Simulation summary

Calculations on C2Ge5Sn [P3m1] with vdW-DF yield a D(E) averaged from about 0.4 eV below to about 0.4 eV above E_F of 0.179 states/eV per atom.

With r2SCAN, we obtain for η′-Cu6Sn5 (under biaxial strain of +3% in the (001) plane, other dimensions fixed) a D(E) averaged from about 0.4 eV below to about 0.4 eV above E_F of 0.334 states/eV per atom and a mean in-plane stress σ_∥ (positive = tensile) of 5.585 GPa.

With GFN1-xTB (tight binding), we obtain for ReS2Se6W3 [Pm] (remark: doubtful: it relaxed to a cell whose proportions differ from the given one's by over 8%) a D(E) averaged from about 0.4 eV below to about 0.4 eV above E_F of 0.215 states/eV per atom.

Calculations on C2PbSi2Sn [P3m1] with PBE yield a D(E) averaged from about 0.4 eV below to about 0.4 eV above E_F of 0.239 states/eV per atom.

With LDA (VWN), we obtain for Ni3PtSi4 [Pmc2_1] a D(E) averaged from about 0.4 eV below to about 0.4 eV above E_F of 0.277 states/eV per atom.

With LDA, we obtain for FeGeSc [P-62m] (spin polarization neglected) a D(E) averaged from about 0.4 eV below to about 0.4 eV above E_F of 0.877 states/eV per atom.

Calculations on AuCu2Sn3 [Cm] (under biaxial strain of +1.5% in the (001) plane) with r2SCAN yield a D(E) averaged from about 0.4 eV below to about 0.4 eV above E_F of 0.350 states/eV per atom, an energy difference ΔE with respect to the unstrained lattice of 3.523 meV/atom and a mean in-plane stress σ_∥ (positive = tensile) of 1.852 GPa.

With PBEsol, we obtain for Ba2Cu3O7Sc [Pmmm] (at 2 GPa) (remark: doubtful) a D(E) averaged from about 0.4 eV below to about 0.4 eV above E_F of 0.278 states/eV per atom.

Calculations on N6Ta3VW2 [Pmm2] (under biaxial strain of +1.5% in the (001) plane) with r2SCAN yield a D(E) averaged from about 0.4 eV below to about 0.4 eV above E_F of 0.346 states/eV per atom, an energy difference ΔE with respect to the unstrained lattice of 11.14 meV/atom and a mean in-plane stress σ_∥ (positive = tensile) of 11.59 GPa.

Calculations on SSb2 [Cmce] (at 6 GPa) with LAK yield a D(E) averaged from about 0.4 eV below to about 0.4 eV above E_F of 0.423 states/eV per atom.

With PBE+D3(BJ), we obtain for Al3B5Sb8 [P3m1] a D(E) averaged from about 0.4 eV below to about 0.4 eV above E_F of 0.378 states/eV per atom.

Calculations on CSi6Sn5 [Cm] (+2.4% strain applied along the [100] axis) with PBE yield a D(E) averaged from about 0.4 eV below to about 0.4 eV above E_F of 0.381 states/eV per atom, an energy difference ΔE with respect to the unstrained lattice of 0.690 meV/atom and an applied uniaxial stress (σ > 0 for tension) of 0.408 GPa.

Calculations on CN5Nb3Ru3 [P4mm] with AM05 yield a D(E) averaged from about 0.4 eV below to about 0.4 eV above E_F of 0.526 states/eV per atom and a largest local magnetic moment (spin contribution) of 0.000 μ_B.

Calculations on C14 HfAl2 [P63/mmc] (+1.6% biaxial strain in the (0001) plane, other dimensions held) with r²SCAN+rVV10 yield a D(E) averaged from about 0.4 eV below to about 0.4 eV above E_F of 0.332 states/eV per atom.

With PBE, we obtain for goethite (FeHO2) (under biaxial strain of +1.5% in the (001) plane) (remark: not the ground state; doubtful) a D(E) averaged from about 0.4 eV below to about 0.4 eV above E_F of 0.674 states/eV per atom, a DOS spin polarization near E_F of -20.10 % and an energy difference ΔE with respect to the unstrained lattice of 1.336 meV/atom.

With rVV10, we obtain for BInN2 [Cm] a D(E) averaged from about 0.4 eV below to about 0.4 eV above E_F of 0.234 states/eV per atom.

With RPBE, we obtain for Al2TaTi [C2/m] a D(E) averaged from about 0.4 eV below to about 0.4 eV above E_F of 0.629 states/eV per atom.

Calculations on Hf2Ti3Mo3N8 [Pm] (+1.5% uniaxial strain along [001], other dimensions held) with PBE yield a D(E) averaged from about 0.4 eV below to about 0.4 eV above E_F of 0.366 states/eV per atom, an energy difference ΔE with respect to the unstrained lattice of 2.432 meV/atom and an applied uniaxial stress (σ > 0 for tension) of 5.002 GPa.

With PW91, we obtain for Ba2Cu3LuO6 [P4/mmm] (+2.4% strain applied along the [001] axis) (remark: doubtful) a D(E) averaged from about 0.4 eV below to about 0.4 eV above E_F of 0.270 states/eV per atom.

With PBE, we obtain for MnPd6Ni5 [P4/mmm] a D(E) averaged from about 0.4 eV below to about 0.4 eV above E_F of 1.366 states/eV per atom, a DOS spin polarization near E_F of -57.71 % and a largest local magnetic moment (spin contribution) of 3.806 μ_B.

Calculations on Ag8Cu7Al [P3m1] (-1.5% uniaxial strain along [11-20]) with PBE (remark: doubtful) yield a D(E) averaged from about 0.4 eV below to about 0.4 eV above E_F of 0.291 states/eV per atom.

With PBE, we obtain for δ3-MoN a D(E) averaged from about 0.4 eV below to about 0.4 eV above E_F of 0.410 states/eV per atom.

With PBEsol, we obtain for CoNi3Si8 [Cmmm] a D(E) averaged from about 0.4 eV below to about 0.4 eV above E_F of 0.207 states/eV per atom.

With LAK, we obtain for CdFe5O8 [F-43m] a D(E) averaged from about 0.4 eV below to about 0.4 eV above E_F of 0.330 states/eV per atom, a DOS spin polarization near E_F of -45.21 % and a largest local magnetic moment (spin contribution) of 4.016 μ_B.

With LDA, we obtain for TiVW2N2 [C2221] (-1% biaxial strain in the (001) plane) a D(E) averaged from about 0.4 eV below to about 0.4 eV above E_F of 0.422 states/eV per atom, an energy difference ΔE with respect to the unstrained lattice of 4.095 meV/atom and a mean in-plane stress σ_∥ (positive = tensile) of -6.195 GPa.

With r2SCAN, we obtain for AlC4SiW6 [P-6m2] a D(E) averaged from about 0.4 eV below to about 0.4 eV above E_F of 0.574 states/eV per atom.

Calculations on face-centered cubic Ba with LAK yield a D(E) averaged from about 0.4 eV below to about 0.4 eV above E_F of 1.560 states/eV per atom and an energy relative to bcc of 25.46 meV/atom.

With PBEsol, we obtain for Ge2Si5Sn5 [P3m1] a D(E) averaged from about 0.4 eV below to about 0.4 eV above E_F of 0.171 states/eV per atom.

Calculations on CMnNb [Pnc2] (+3.6% strain applied along the [001] axis) with PBE yield a D(E) averaged from about 0.4 eV below to about 0.4 eV above E_F of 0.629 states/eV per atom, a DOS spin polarization near E_F of 16.79 % and a largest local magnetic moment (spin contribution) of 1.888 μ_B.

With PBEsol, we obtain for FeMnNi2P2 [Pmn2_1] (under biaxial strain of -1% in the (001) plane) a D(E) averaged from about 0.4 eV below to about 0.4 eV above E_F of 0.674 states/eV per atom, a DOS spin polarization near E_F of -46.59 %, a largest local magnetic moment (spin contribution) of 1.760 μ_B, an energy difference ΔE with respect to the unstrained lattice of 2.346 meV/atom and a mean in-plane stress σ_∥ (positive = tensile) of -3.413 GPa.

With optB86b-vdW, we obtain for HfZrRe2Si2 [P-62m] a D(E) averaged from about 0.4 eV below to about 0.4 eV above E_F of 0.258 states/eV per atom and an energy relative to the Amm2 ordering of -0.721 meV/atom.

Calculations on C4Ge4Si5Sn3 [P3m1] (at 10 GPa) with MS2 yield a D(E) averaged from about 0.4 eV below to about 0.4 eV above E_F of 0.154 states/eV per atom.